a 3-layer stack of WS2 in AbA BcB AbA stacking, sites lettered from the bottom, anions in capitals
functional: optB86b-vdW
remark: not checked against measurements; this method probably binds layers somewhat too strongly
interlayer binding energy per van der Waals gap: 24.99 meV Å⁻²

a-InZnO (In:Zn = 5:1), O atom (bonded to 3 In; 2.37 Å from the defect) at an O vacancy holding two H (charge +2; as one H on metal and a hydroxyl; the missing O was bonded to 3 In; nearest metals In at 1.9 Å, In at 2.2 Å, In at 2.7 Å, In at 3.1 Å and In at 3.3 Å)
functional: HSE06 on r²SCAN geometries
remark: such values missed their lab check; a learned potential made the glass
electric quadrupole coupling constant C_Q of the O-17 nucleus: 4.71 MHz

amorphous In-Ga-Zn oxide (In:Ga:Zn = 1:2:1), O atom (bonded to 1 In and 2 Ga; 3.76 Å from the defect) at interstitial H (charge +1; as a hydroxyl; nearest metals Ga at 2.4 Å, Ga at 2.5 Å, Zn at 2.9 Å, In at 3.1 Å and Ga at 3.2 Å)
functional: r2SCAN meta-GGA
remark: such values missed their lab check; a learned potential made the glass
electric quadrupole coupling constant C_Q of the O-17 nucleus: 5.49 MHz
ηQ: 0.47

gas-phase proton-transfer reaction TaH2Br3 + H2 → TaH3Br2 + HBr
functional: ωB97X-D3(BJ)
entropy change of the reaction at 298 K and 1 bar: 38.0 J/(mol K)
ZPE contribution to the enthalpy of reaction: 2.6 kJ mol⁻¹

gaseous Cu(OH)(iPr-amd), name: (N,N'-diisopropylacetamidinato)(hydroxo)copper
functional: PBE0-D3(BJ)//ωB97X-D3(BJ)
remark: not checked against measurements
vertical ionisation energy (VIE): 7.36 eV
IP_ad: 7.13 eV
VDE of the rearranged anion: 2.78 eV

layered hexagonal phase of GaN containing zinc at 16.7% and silicon at 16.7% of the cation sites, constrained to stay flat, on a wurtzite-phase (0001) template at -2% epitaxial strain, single quasirandom Ga32Zn8Si8N48 supercell
functional: DFT-LDA
remark: not checked against measurements
a lattice parameter: 3.061 Å
cell length c: 5.323 Å

Si(111) with an overlayer of Si3N4, N vacancy (charge -1; 1.2 Å into the amorphous Si3N4 from the interface; nearest its centre are Si at 1.6 Å, Si at 1.7 Å and Si at 2.1 Å) in a stack
functional: PBEsol on HSE06 geometries
remark: atoms' shifts narrowly missed their lab check; one small model of the interface
defect-induced initial-state Si 2p CLS of a single atom at 1.6 Å from the centre of the defect: -0.57 eV
defect-induced initial-state Si 2p CLS of a single atom at 1.7 Å from the centre of the defect: -0.06 eV
defect-induced initial-state Si 2p CLS of a single atom at 2.1 Å from the centre of the defect: -1.10 eV
defect-induced initial-state N 1s CLS of a single atom at 2.6 Å from the centre of the defect: 0.09 eV
defect-induced initial-state N 1s CLS of a single atom at 2.8 Å from the centre of the defect: -0.26 eV
defect-induced initial-state Si 2p CLS of a single atom at 2.8 Å from the centre of the defect: -0.25 eV

amorphous SiO2 of low density, one NO molecule, at one cell's bottleneck, centred 3.44 Å from the nearest atom of the undisturbed glass, closest contact O to O 3.07 Å
functional: PBE0-D3(BJ) on r²SCAN+rVV10 geometries
remark: not checked against measurements; the glass is a bond-switching model; the search can miss sites where the gas takes an electron or reacts; what the saddle joins is unconfirmed; the top is approximate, as no saddle converged
energy barrier for permeation from the gas phase to the highest saddle point on the most favourable path through the glass: -0.18 eV
percolation barrier for diffusion through the glass, measured from the deepest site: 0.12 eV

a-InGaO (In:Ga = 3:1), metal with a share of the trapped electrons at an O vacancy holding one H (charge -1; with two electrons trapped on metals)
functional: r²SCAN ΔSCF
remark: not checked against measurements; a learned potential made the glass; without the cell's charged background, about 0.2 eV higher per unit of positive charge; most sites may ionize in a larger cell; some sites aren't minima in HSE06; some sites include a lasting rearrangement of the glass; most sites are probably less stable than at charge +1
Ga 2p BE shift vs. the defect-free film's Ga mean (average of 8 Ga sites): -0.47 eV
Ga 2p binding energy minus its mean value in the defect-free film (minimum over 8 Ga sites): -0.77 eV
Ga 2p binding energy minus its mean over Ga atoms in the defect-free film, highest of 8 sites where the atom in question is Ga: -0.09 eV
In 3d BE shift vs. the defect-free film's In mean (average of 25 In sites): -0.44 eV
In 3d binding energy minus its mean value in the defect-free film (minimum over 25 In sites): -0.79 eV
In 3d binding energy minus its mean over In atoms in the defect-free film, highest of 25 sites where the atom in question is In: 0.25 eV

TiB2 in P6/mmm, F migration by the interstitial mechanism, in the fastest direction, within the (001) plane, under 1 bar of F2, as if the solution stayed dilute and no compound formed
functional: RPBE + harmonic transition-state theory on rescaled r²SCAN geometries and vibrations
remark: not checked against measurements
common logarithm of the permeability coefficient in atoms per metre per second at 100 °C: -53.4
common logarithm of the permeability coefficient in atoms per metre per second at 400 °C: -21.6
common logarithm of the permeability coefficient in atoms per metre per second at 800 °C: -6.8

H at an interstitial site in amorphous In-Sn oxide (In:Sn = 5:1 at. ratio), simulation cell of 155 atoms, sample ID 6, Fermi level at the conduction band bottom, energies vs. ½H2
functional: HSE06 (relaxed in HSE06)
remark: a learned potential made the glass; the activation energy is too high, to judge by measurements on In-Ga-Zn oxides
E_f + Em (lowest formation energy, long-range migration barrier), q = +1: -0.43 eV

loss of one H atom from adsorbed CH3CH2I to the Ir(111) surface, leaving CH2CH2I* and H*, at a chlorine precoverage of 7.8 atoms per nm², 1.03 nm² surface supercell
functional: r²SCAN+rVV10//rev-vdW-DF2
remark: not checked against measurements; the search may have missed a lower arrangement of the layer
ΔE_rxn (species adsorbed separately): 1.11 eV

a-Si3N4 with 4.3 NH2/nm² and 4.3 NH/nm², etch step (*N)2Si(OH)2 + H2O(g) + H2O(g) → (*N)Si(OH)3 + *NH + H2O(g) (H2O breaking the Si-N back bond, with a second H2O as the proton's relay; once the site has reacted with 1 H2O), reacting Si: initial d(Si-O) = 1.63, 1.66 Å, d(Si-N) = 1.75, 1.79 Å, 1.75 Å bond broken, 1.16 nm² supercell
functional: transition-state theory on r²SCAN+rVV10
remark: this method missed its lab check on barriers; its edge-sharing tetrahedra may be unusually reactive; one patch of a glass that a learned potential made; one site of one small amorphous model; the surface is metastable, as it has a lower form
log₁₀ of the surface reaction rate constant k (s⁻¹) from the adsorbed state at 25 °C: -18.3
log₁₀ of the surface reaction rate constant k (s⁻¹) from the adsorbed state at 250 °C: -5.5
log₁₀ of the surface reaction rate constant k (s⁻¹) from the adsorbed state at 600 °C: 1.2

ordered Hf0.5Zr0.5O2 in Pc, No. 7, Hf-site Cr, total magnetic moment 1 μB for q = +1 and 2 μB for q = 0
functional: DD-r²SCAN
(+/0) charge transition level above the VBM: 1.20 eV
(+/0) charge transition level below the CBM: 5.13 eV

exchange reaction PtHCl(CO)2(g) + SiH4(g) → PtH2(CO)2(g) + SiH3Cl(g)
functional: PW6B95-D3(BJ)//ωB97X-D3(BJ)
remark: not checked against measurements
TS enthalpy at 298 K relative to separated reactants (singlet pathway, step 2 of 2): 71.2 kJ mol⁻¹

a-InZnO (In:Zn = 1:1), O atom (bonded to 4 In; 2.53 Å from the defect) at interstitial H (charge -1; as H on metal; nearest metals In at 1.9 Å, In at 2.0 Å, In at 2.6 Å, In at 3.2 Å and In at 3.5 Å)
functional: r2SCAN meta-GGA
remark: such values missed their lab check; a learned potential made the glass; usually not the lowest form at this charge; the sign means little, as η is near 1
electric quadrupole coupling constant C_Q of the O-17 nucleus: 2.11 MHz
ηQ: 0.97

an intermediate of the gas-phase ligand exchange ReCl5 + BH3 → ReHCl4 + BH2Cl, triplet, with both the old and the new bonds
functional: ωB97X-D3(BJ)
entropy relative to the separated reactants at 298 K and 1 bar: -146.0 J/(mol K)
r(Re–B) for the extra bond linking the two reactants: 2.60 Å
Mayer bond order of the extra rhenium–boron bond connecting the two reactant fragments: 0.22
total Hirshfeld charge of the reactant 1 fragment: 0.14 e
excess of spin-up over spin-down electrons on the first reactant's atoms: 1.98

the gas-phase silylation MoOCl3 + SiH2Cl2 → MoO(SiHCl2)Cl2 + HCl
functional: transition-state theory with Eckart tunneling on r²SCAN-D4//ωB97X-D3(BJ)
remark: not checked against measurements
log10(k∞/cm³ molecule⁻¹ s⁻¹) at 100 °C: -29.5
log10(k∞/cm³ molecule⁻¹ s⁻¹) at 200 °C: -26.5
log10(k∞/cm³ molecule⁻¹ s⁻¹) at 300 °C: -24.5
log10(k∞/cm³ molecule⁻¹ s⁻¹) at 400 °C: -23.0

amorphous In-Ga-Zn oxide (In:Ga:Zn = 3:1:1), O atom (bonded to 3 In and 1 Zn; 2.76 Å from the defect) at an O vacancy (charge +2; the missing O was bonded to 3 In; nearest metals In at 2.2 Å, In at 2.5 Å, In at 3.1 Å, Ga at 3.5 Å and In at 3.5 Å)
functional: r2SCAN meta-GGA
remark: not checked against measurements; a learned potential made the glass; without the cell's charged background, about 0.2 eV higher per unit of positive charge; with the core hole its sign may differ
O 1s binding energy shift without final-state effects, relative to the O average in the defect-free film: 0.10 eV
O 1s binding energy shift in the initial-state approximation, relative to the same atom without the defect: 0.20 eV

N-terminated ε-TaN(10-11) with subsurface interstitial P, 1.2 phosphorus atoms per nm², in the most stable of the sites lying 2.15 to 4.3 Å under the surface
functional: rev-vdW-DF2
remark: a host atom moved far off its site
lowest of three vibrational eigenfrequencies with only the P atom free to move: 231 cm-1
P vib. freq. (fixed host, 2nd highest of 3 modes): 406 cm-1
highest of the three vibrational frequencies of P (host atoms fixed): 530 cm-1

monoclinic-phase HfO2 (P21/c) with 3.12% of anion sites occupied by N and 3.12% by H, relaxed lattice, Hf32O60N2H2 simulation cell
functional: HSE06 hybrid DFT
tr(ε^S)/3 (static, relative): 16.8
minimum principal value of the static relative permittivity tensor at fixed strain: 14.6
intermediate principal component of the static permittivity tensor (clamped): 17.6
maximum principal static dielectric constant, strain-clamped: 18.3

free-standing Hf0.5Zr0.5O2 slab (parent phase: tetragonal P42/nmc, orientation: (101), cation layers: 6), hkl w.r.t. the 3.6 × 3.6 × 5.2 Å cell, planes alternately Hf and Zr, clean surfaces, 1 Be_Hf and 1 V_O in a 45 Å² lateral cell, dopants at the film centre
functional: LDA on r²SCAN+rVV10 geometries
remark: not checked against measurements; the doped film is only metastable; includes a rearrangement of a face
E_sol per Be (wurtzite BeO → monoclinic HfO2): 2.644 eV per Be
magnitude of the dopant-induced change in the vacuum potential step across the slab: 0.32 eV

amorphous In-Zn oxide (In:Zn = 1:5), O atom (bonded to 4 Zn at 1.88 to 1.99 Å), defect-free, quenched sample 5
functional: r2SCAN meta-GGA
remark: such values missed their lab check; a learned potential made the glass
electric quadrupole coupling constant C_Q of the O-17 nucleus: -1.61 MHz
ηQ: 0.59

HfB2 in P6/mmm, No. 191, Zr diffusing by the vacancy mechanism, replacing hafnium, with a hafnium-site vacancy as its partner
functional: optB86b-vdW on r²SCAN geometries
remark: the same calculation in r2SCAN missed its lab check; may not be converged with the cell's size
extrinsic diffusion activation energy (fixed vacancy concentration): 6.53 eV